DFT results

Crystal, Space group, System, Theory, Remark, Result
*SiCl4 → *SiCl3 + *Cl over Ir(111), -, -, harmonic transition-state theory on RPBE//rev-vdW-DF2, the saddle is mainly another motion than the bond's breaking, log10 of the backward rate constant in site⁻¹ s⁻¹ at 300 °C and unit coverages -4.2; log10 of the reactive sticking coefficient at 300 °C -16.7
"HfCl4 on hydroxyl-covered α-Al2O3 (0001) with μ1-OH and bridging OH densities of 5.1 and 5.1 nm⁻², respectively", -, "coverage 0.73 per nm², intact", ωB97M-V//r2SCAN+rVV10, not checked against measurements; a bond of the surface opens, "adsorption energy, negative when adsorption is favourable -2.18 eV"
V, Im-3m, C trapped at a vacancy, r2SCAN+rVV10 on rescaled r2SCAN geometries, "not checked against measurements; run without spin, though r2SCAN would give the crystal moments", base-10 logarithm of the number of vacancies per host atom needed to bind half of the carbon atoms at 100 °C -6.0; base-10 logarithm of the number of vacancies per host atom needed to bind half of the carbon atoms at 400 °C -3.8; base-10 logarithm of the number of vacancies per host atom needed to bind half of the carbon atoms at 800 °C -2.7
amorphous phase of InGaZnO4 (270 K/ps quench), -, "Zn atom (neighbours O at 1.86, 1.94, 2.08 and 2.11 Å; nearest metal In at 3.02 Å; 2.69 Å from the defect) at an O vacancy (charge +2; the missing O was bonded to 1 In, 1 Ga and 1 Zn; nearest metals In at 2.6 Å, Zn at 2.7 Å, Zn at 2.8 Å, Ga at 2.9 Å and In at 3.1 Å)", LAK on r2SCAN geometries, such values missed their lab check; a learned potential made the glass; includes a lasting rearrangement of the glass, ⁶⁷Zn NMR quadrupolar coupling parameter C_Q 45.1 MHz; EFG asymmetry parameter η 0.63